Simulation summary

r2SCAN+rVV10 predicts that benzaldehyde adsorbed on bare θ-TaN(0001), ending in Ta (coverage 1.12 per nm², intact) (remark: the surface is metastable, as it has a lower form) has a closest bonding distance of adsorbate C to surface Ta of 2.15 angstrom, a closest bonding distance of adsorbate H to surface Ta of 2.23 angstrom, a closest bonding distance of adsorbate O to surface Ta of 1.98 angstrom, a largest change in C-O bond length on adsorption of 0.184 angstrom, a maximum change in C–C bond length upon adsorption of 0.112 angstrom and a largest change in C-H bond length on adsorption of 0.038 angstrom.